Simulation summary

At the LDA level, a (100) slab of Si₅C [I4̄m2] (7.1 Å film with H-terminated surfaces) (remark: doubtful: it includes the strain energy of another functional's geometry) shows a surface energy referenced to the bulk and molecular H₂ of -0.418 J m-2. At the PBEsol level, a (100) slab of ordered Sn₀.₂₅Si₀.₂₅Ge₀.₅ [Pmn2₁] (6.2 Å film with H-terminated surfaces) shows a surface energy referenced to the bulk and molecular H₂ of 0.298 J m-2. At the PET-OMAD-S (machine-learned potential) level, the (010) surface of GeSi3 [Pmc21] (13.4 Å film, hydrogen-capped) shows a surface energy referenced to the bulk and molecular H₂ of 0.202 J m-2. According to SevenNet-0 (machine-learned potential), a (010) slab of SnSi₂Ge₃ [Imm2] (6.0 Å film with H-terminated surfaces) has a surface energy referenced to the bulk and molecular H₂ of 0.062 J m-2.